Calculations on Si<sub>2</sub>Cl<sub>6</sub> on the TiN(111) surface passivated by 1 ML of oxygen in the next nitrogen lattice sites, a third of it O-H groups and the rest bare O (undissociated, 1.08 molecules/nm²) with r2SCAN+rVV10 (remark: an idealized termination) yield a shortest nonbonded distance from Cl of the adsorbed species to Ti of the substrate surface of 3.92 angstrom, a largest Δd(Si-Si) on adsorption of 0.030 angstrom and a largest change in Si-Cl bond length on adsorption of 0.004 angstrom.